DFT (PBEsol) gives rutile TiO2 ((111) film at -1% biaxial strain, space group C2/m) (remark: not checked against measurements; its symmetry isn't settled) a lowest zone-center optical phonon frequency of the 24-atom cell without LO-TO splitting of 9 cm⁻¹ and a highest zone-centre optical phonon frequency in the 24-atom cell without LO-TO splitting of 812 cm⁻¹.

DFT (PBEsol) predicts that the perovskite phase of SrZrO3 ((001)-oriented film under 0% biaxial strain, Pnma phase) (remark: not checked against measurements) has a lowest zone-center optical phonon frequency of the 20-atom cell without LO-TO splitting of 93 cm⁻¹ and a highest zone-centre optical phonon frequency in the 20-atom cell without LO-TO splitting of 775 cm⁻¹.